2H-SiC (P63mc) by MS2 -> direction-averaged hole mass mh (harmonic mean) 0.691 m₀ [expt.: SiC (phase not stated): hole mass = 1 m_e]
Mg4CuO5 (I4/mmm, No. 139), biaxial ε∥ = +2%, (001) plane by GGA-PBEsol -> V/N 9.5 Å3/atom
CdSiSeTe2, free-standing 2D crystal, uniaxial ΔL/L0 = +0.5% along the in-plane direction orthogonal to a shortest lattice vector by GGA-PBE -> E(ε) − E(0) -0.014 meV per atom, uniaxial stress (tension positive) 0.107 N/m
InSbSe2Te, sheet by r2SCAN+rVV10 (remark: doubtful) -> EA 5.04 eV
GeSiC2 (P-6m2, No. 187) by rev-vdW-DF2 -> formation energy from the elements 0.56 eV per atom
ZnSiN2 (zinc silicon nitride) (R3m, No. 160) by GW (G₀W₀@PBE) -> calculated electronic band gap 1.77 eV
Sn4Se5S3 (Cm, No. 8), -0.5% [100] uniaxial strain by GGA-PBE -> distance from Sn to its farthest first-shell neighbor 2.750 Å, average Poisson strain 0.110 %
Al2TeSe (P63mc) by rev-vdW-DF2 -> formation energy from the elements -0.53 eV per atom